{"compound": "Zr₃GeO₈", "space_group": "I-42m", "system": "lithium substitutional on zirconium (8-fold site), sublattice concentration 1/6", "method": "vdW-DF-cx", "remark": "doubtful: it includes the strain energy of another functional's geometry", "ΔE_sub [eV]": 11.5}
{"compound": "(101) NiCu₂Al₃ surface", "space_group": "P4/mmm", "system": "t_film = 11.2 Å", "method": "PET-OMat-S (machine-learned potential)", "surface energy γ [J/m^2]": 1.5}
{"compound": "NbGeAs", "space_group": "P4/nmm", "method": "PBEsol+DMFT", "maximum dynamically screened moment of a d shell in the paramagnetic state [μ_B]": 0.031, "largest instantaneous d-electron local moment [μ_B]": 1.710, "m*/m_band": 1.062}
{"compound": "epsilon-iron monosilicide", "method": "HSE06", "computed largest gap near EF [eV]": 1.520, "computed E_LUMO − E_HOMO [eV]": 1.520, "experiment": "band gap 0.06 eV (B20, approximate value)"}
{"compound": "rutile (titanium(IV) oxide)", "system": "rhenium substitutional on titanium, sublattice concentration 1/16", "method": "PBEsol", "remark": "doubtful: the cell isn't fully relaxed", "computed largest gap near EF [eV]": 1.075, "computed E_LUMO − E_HOMO [eV]": 0.041, "experiment": "undoped TiO2 (rutile, P42/mnm): band gap 3.1 eV (nominal reported gap)"}
{"compound": "HfIrPtNi", "space_group": "Pmmm", "system": "gold substitutional on platinum, sublattice concentration 1/8", "method": "r2SCAN", "ΔE_sub [eV]": 1.0}
{"compound": "Pt3In", "space_group": "I4/mmm", "method": "HSE06", "remark": "doubtful: it includes the strain energy of another functional's geometry", "E_f [eV atom⁻¹]": -0.4}
{"compound": "Mo₃S₃Br", "space_group": "R-3", "system": "neutral molybdenum-on-bromine antisite defect, relative to the pure elements, supercell of 28 atoms", "method": "PBEsol", "formation energy E_f [eV]": 5.3}
{"compound": "MnRh₂S₄", "space_group": "I4₁/amd", "system": "platinum substitutional on rhodium, sublattice concentration 1/8", "method": "r2SCAN+rVV10", "ΔE_sub [eV]": 1.1}
{"compound": "Ag2GeTe3", "space_group": "Imm2", "system": "(010) surface, 13.1 Å film", "method": "SevenNet-0 (machine-learned potential)", "surface energy γ [J/m^2]": 0.1}
{"compound": "Au₃SnP₇", "space_group": "P2₁/m", "system": "aluminum substitutional on tin, sublattice concentration 1/4", "method": "PET-OMat-S (machine-learned potential)", "ΔE_sub [eV]": -0.9}
{"compound": "CdFe₂O₄ (cadmium iron oxide)", "space_group": "I4₁/amd", "system": "neutral vacancy on the iron sublattice, 28-atom simulation cell", "method": "r2SCAN", "computed E_LUMO − E_HOMO [eV]": 0.000}
{"compound": "Zr₂GaSb₃", "space_group": "P-4m2", "system": "tungsten substitutional on zirconium, sublattice concentration 1/8", "method": "PBEsol", "DOS within ~0.4 eV of EF [states/eV per atom]": 0.352}
{"compound": "half-Heusler NbIrGe", "system": "neutral vacancy on the germanium sublattice, relative to the pure elements, supercell of 48 atoms", "method": "PBEsol", "formation energy E_f [eV]": 5.1}
{"compound": "HgZn₃S₃Te", "space_group": "R3m", "method": "LDA", "computed E_LUMO − E_HOMO [eV]": 0.000}
{"compound": "Co5Pt2", "space_group": "C2/m", "system": "(001) surface, 11.4 Å film", "method": "r2SCAN", "remark": "doubtful: it includes the strain energy of another functional's geometry", "surface energy γ [J/m^2]": 2.0}